Within r2SCAN+rVV10, ZnMnS2 (space group P3m1) is found to have a density of 3.78 g/cm³, an energy above competing phases of 18 meV/atom and a cohesive energy of 3.85 eV/atom.